{"formula": "bare (110)-oriented tantalum surface", "case": "surface Ta atom (bonded to 10 Ta, and to Cl and Si of the adsorbate; 0.1 Å above the adsorbate-free surface's top heavy atom) beside the adsorbed product of the step SiH2Cl* → SiH2* + Cl* (earlier: SiH2Cl2 dissociates at its bond to Cl), coverage = 0.81/nm2", "xc": "r²SCAN on r²SCAN+rVV10 geometries", "remark": "the product may have lower forms", "Bader charge on Ta in the ground state [e]": 0.29, "q_Bader(Ta) with the core hole (hole charge included) [e]": -0.43}
{"formula": "a-InGaZnO (In:Ga:Zn = 3:1:1)", "case": "Ga atom (bonded to 5 O; 3.36 Å from the defect) at an O vacancy holding one H (charge +1; as H on metal; the missing O was bonded to 3 In; nearest metals In at 2.0 Å, In at 2.1 Å, In at 2.3 Å, Zn at 2.8 Å and Ga at 3.3 Å)", "xc": "r2SCAN", "remark": "such values missed their lab check; a learned potential made the glass; includes a lasting rearrangement of the glass", "quadrupole interaction constant C_Q of the ⁷¹Ga nucleus [MHz]": 10.5, "quadrupolar asymmetry parameter ηQ": 0.67}
{"formula": "an O vacancy near the interface of nitrided SiO2 on the polar faces of 4H-SiC", "case": "2.3 Å into the amorphous SiO2 from interface 1, the Si face, (0001), of 4H-SiC against nitrided SiO2, total charge +1, reaction: Si-H-Si → Si-Si + H on a nearby anion", "xc": "HSE06", "remark": "one path at one site in one model; a higher saddle may be missing; not checked against measurements", "forward reaction barrier [eV]": 2.81}
{"formula": "the transition state of the gas-phase ligand exchange WBr5 + SiH2Cl2 → WHBr4 + SiHBrCl2", "case": "doublet path", "xc": "ωB97X-D3(BJ)", "absolute frequency of the imaginary mode [cm⁻¹]": 95, "W–Si bond length (additional bond between the reactants) [Å]": 3.22, "Mayer bond order of the extra tungsten–silicon bond connecting the two reactant fragments": 0.15, "Hirshfeld fragment charge (first reactant) [e]": 0.04, "integrated spin density on the atoms of reactant 1": 1.00}